Simulation summary

melt-quenched amorphous InGaZnO4 (quench rate 270 K/ps), O atom (bonded to 1 In, 1 Ga and 1 Zn; to 2 In, 1 Ga and 1 Zn without the defect; 3.21 Å from the defect) at interstitial H (charge +1; as a hydroxyl; nearest metals Zn at 2.6 Å, Zn at 2.6 Å, Zn at 2.7 Å, In at 2.9 Å and Ga at 3.1 Å) by HSE06 on r²SCAN geometries (remark: such values missed their lab check; a learned potential made the glass) → electric quadrupole coupling constant C_Q of the O-17 nucleus 2.93 MHz
amorphous In-Ga-Zn-O (In:Ga:Zn = 5:1:3), O atom (bonded to 4 In; 3.39 Å from the defect) at interstitial H (charge +1; as a hydroxyl; nearest metals Zn at 2.4 Å, In at 2.7 Å, Ga at 2.8 Å, In at 2.8 Å and Zn at 3.0 Å) by HSE06 on r²SCAN geometries (remark: such values missed their lab check; a learned potential made the glass; the sign means little, as η is near 1) → electric quadrupole coupling constant C_Q of the O-17 nucleus -2.78 MHz
amorphous In-Ga-Zn oxide (In:Ga:Zn = 3:1:1), O atom (neighbours In at 2.10 Å (which has 5 O), In at 2.12 Å (6 O), In at 2.12 Å (5 O); 2.23 Å from the defect) at an O vacancy (charge +2; the missing O was bonded to 3 In; nearest metals In at 2.2 Å, In at 2.2 Å, In at 2.7 Å, In at 3.4 Å and In at 3.6 Å) by r²SCAN (remark: such values missed their lab check; a learned potential made the glass; includes a lasting rearrangement of the glass) → electric quadrupole coupling constant C_Q of the O-17 nucleus 5.39 MHz, quadrupolar asymmetry 0.23
amorphous In-Ga-Zn-O (In:Ga:Zn = 2:1:2), O atom (bonded to 1 In, 1 Ga and 2 Zn; to 1 In, 1 Ga and 1 Zn without the defect; 3.28 Å from the defect) at an O vacancy holding one H (charge -1; as H on metal; the missing O was bonded to 3 In and 1 Ga; nearest metals Ga at 1.6 Å, In at 2.2 Å, In at 2.4 Å, In at 2.5 Å and Ga at 3.4 Å) by r²SCAN (remark: such values missed their lab check; a learned potential made the glass; the structure isn't a minimum in HSE06; it may ionize in a larger cell; metals trap two of the electrons, and in HSE06 such forms are almost never as stable as charge +1) → electric quadrupole coupling constant C_Q of the O-17 nucleus 3.49 MHz, quadrupolar asymmetry 0.52
amorphous In-Ga-Zn oxide (In:Ga:Zn = 4:1:1), O atom (bonded to 3 In; to 4 In without the defect; 3.30 Å from the defect) at an O vacancy holding two H (charge +2; as one H on metal and a hydroxyl; the missing O was bonded to 3 In and 1 Ga; nearest metals In at 2.2 Å, In at 2.2 Å, In at 2.3 Å, Ga at 2.4 Å and In at 3.1 Å) by HSE06 on r²SCAN geometries (remark: such values missed their lab check; a learned potential made the glass) → electric quadrupole coupling constant C_Q of the O-17 nucleus 3.32 MHz
amorphous ternary oxide containing gallium and zinc in a mole ratio of 1 to 1, O atom (bonded to 1 Ga and 3 Zn; 3.06 Å from the defect) at an O vacancy holding one H (charge +1; as H on metal; the missing O was bonded to 2 Ga and 2 Zn; nearest metals Zn at 1.6 Å, Zn at 1.9 Å, Ga at 3.1 Å, Zn at 3.1 Å and Ga at 3.2 Å) by r²SCAN (remark: such values missed their lab check; a learned potential made the glass; includes a lasting rearrangement of the glass; the sign means little, as η is near 1) → electric quadrupole coupling constant C_Q of the O-17 nucleus -1.88 MHz, quadrupolar asymmetry 1
amorphous In-Ga-Zn-O (In:Ga:Zn = 3:1:2), O atom (bonded to 1 In and 3 Zn at 1.96 to 2.14 Å), defect-free, quenched sample 4 by HSE06 on r²SCAN geometries (remark: such values missed their lab check; a learned potential made the glass) → electric quadrupole coupling constant C_Q of the O-17 nucleus 3.50 MHz